Calculated properties

compound	symmetry	system	method	remark	result
Y3PS2	Immm, orthorhombic	-	LDA	-	lowest q = 0 optical phonon frequency ν_opt (minus sign if imaginary) 119.6 1/cm
ordered In0.4Al0.6As0.6P0.4	Imm2, orthorhombic	at 8 GPa	r²SCAN	-	lowest q = 0 optical phonon frequency ν_opt (minus sign if imaginary) 46.94 1/cm; average ε∞ 8.498; long-wavelength index of refraction (isotropic average) 2.915
indium nitride (InN)	F-43m, cubic	+1.6% biaxial strain in the (001) plane, other dimensions held	PET-OMat-S+D3(BJ) (machine-learned potential)	-	lowest q = 0 optical phonon frequency ν_opt (minus sign if imaginary) 423.6 1/cm
ordered PbZnS0.5Se1.5	R3m, rhombohedral	on the lattice of Hg2Zn2SSe3	r²SCAN	-	lowest q = 0 optical phonon frequency ν_opt (minus sign if imaginary) -51.50 1/cm
GeSb2S4	R-3m, rhombohedral	-3% biaxial strain in the (0001) plane	LDA	-	lowest q = 0 optical phonon frequency ν_opt (minus sign if imaginary) 49.11 1/cm
PdCuAl2	P4/mmm, tetragonal	-	PBEsol	-	lowest q = 0 optical phonon frequency ν_opt (minus sign if imaginary) 63.24 1/cm; phonon-limited basal-plane resistivity at room temperature 7.383 uOhm cm; 300 K lattice-scattering resistivity along c 7.474 uOhm cm; λe-ph 0.327; electronic mean free path ℓ at room temperature 17.41 nm
NaBC	P63/mmc, hexagonal	+1.5% biaxial strain in the (0001) plane	PBEsol	-	lowest q = 0 optical phonon frequency ν_opt (minus sign if imaginary) 154.2 1/cm
Bi2OS2	P4/nmm, tetragonal	+1.5% biaxial strain in the (110) plane	r²SCAN+D3(BJ)	-	lowest q = 0 optical phonon frequency ν_opt (minus sign if imaginary) -65.55 1/cm
Ca2Ni3As	R-3m	-	HSE06	-	lowest q = 0 optical phonon frequency ν_opt (minus sign if imaginary) 110.2 1/cm
Na2NiZnO4	P2/m	+2.4% uniaxial strain along [100]	HSE06	-	lowest q = 0 optical phonon frequency ν_opt (minus sign if imaginary) 100.6 1/cm
Mg2Sc2MoWO8	C2/m	-1.5% uniaxial strain along [010]	r²SCAN	not the ground state	lowest q = 0 optical phonon frequency ν_opt (minus sign if imaginary) -267.0 1/cm
trigonal barium disilicide	P-3m1, trigonal	-1.2% uniaxial strain along [0001]	PET-OMat-S (machine-learned potential)	-	lowest q = 0 optical phonon frequency ν_opt (minus sign if imaginary) 135.7 1/cm
VTe2	R3m	-	rVV10	-	lowest q = 0 optical phonon frequency ν_opt (minus sign if imaginary) 86.15 1/cm
BaLaAgS3	Cmcm, orthorhombic	+1.5% uniaxial strain along [001]	PBEsol	-	lowest q = 0 optical phonon frequency ν_opt (minus sign if imaginary) 48.92 1/cm
CsNbO3	R3m	-	r²SCAN	-	lowest q = 0 optical phonon frequency ν_opt (minus sign if imaginary) 153.0 1/cm; average ε∞ 4.335; long-wavelength index of refraction (isotropic average) 2.082; Δn (ne − no) -0.192
Hf2NbV5S12	P1, triclinic	+1.2% biaxial strain in the (001) plane	HSE06	-	lowest q = 0 optical phonon frequency ν_opt (minus sign if imaginary) 62.99 1/cm
Zr2Pt2GaP	I-42d, tetragonal	-	r²SCAN	-	lowest q = 0 optical phonon frequency ν_opt (minus sign if imaginary) 82.05 1/cm; average lattice thermal conductivity at room temperature 6.972 W/m-K; lattice thermal conductivity κ⊥ (normal to c) at room temperature 7.184 W/m-K; c-axis lattice thermal conductivity at room temperature 6.548 W/m-K; directionally averaged lattice thermal conductivity at room temperature without isotope scattering 7.074 W/m-K
InZrF5	Imm2, orthorhombic	-	r²SCAN	-	lowest q = 0 optical phonon frequency ν_opt (minus sign if imaginary) 12.14 1/cm; average ε∞ 2.445; long-wavelength index of refraction (isotropic average) 1.563
In3SbSe2	I4/mmm, tetragonal	+2.4% uniaxial strain along [110]	r²SCAN	-	lowest q = 0 optical phonon frequency ν_opt (minus sign if imaginary) -38.86 1/cm
In3Al2P3Sb2	R3m	-	PET-OMat-S (machine-learned potential)	-	lowest q = 0 optical phonon frequency ν_opt (minus sign if imaginary) 30.60 1/cm
Hg3NBr3	Pm, monoclinic	-	HSE06	-	lowest q = 0 optical phonon frequency ν_opt (minus sign if imaginary) 17.43 1/cm
In5P4As	I-4m2	-	GFN1-xTB (tight binding)	-	lowest q = 0 optical phonon frequency ν_opt (minus sign if imaginary) 32.61 1/cm
Ag2BiGaSe4	I-4	on the lattice of Ag2InGaSe4	PET-MAD-S 1.6 (machine-learned potential)	-	lowest q = 0 optical phonon frequency ν_opt (minus sign if imaginary) -40.94 1/cm
Cd3SnS2Se2	Cmmm, orthorhombic	on the lattice of Pb3SnS2Se2	PET-MAD-S 1.6 (machine-learned potential)	-	lowest q = 0 optical phonon frequency ν_opt (minus sign if imaginary) -118.7 1/cm